{"formula": "bare Si(100) in the p(2×2) buckled-dimer reconstruction", "case": "C atom (in C8H21N2Si; bonded to 3 C and N; C-C 1.52 to 1.53 Å, C-N 1.53 Å) of reacted SiH2(NHtBu)2 (split into C8H21N2Si (on Si) and H (on Si)), coverage 0.42 × 10¹⁴ cm⁻²", "xc": "r2SCAN ΔSCF on r2SCAN+rVV10 geometries", "remark": "not checked against measurements; other products may be lower", "core-level C 1s binding-energy shift (relative to C bonded to N and 3 C in gaseous SiH2(NHtBu)2) [eV]": 0.20, "initial-state part of the C 1s shift (relative to C bonded to N and 3 C in gaseous SiH2(NHtBu)2) [eV]": 1.77, "final-state (screening) part of the C 1s shift (relative to C bonded to N and 3 C in gaseous SiH2(NHtBu)2) [eV]": -1.57}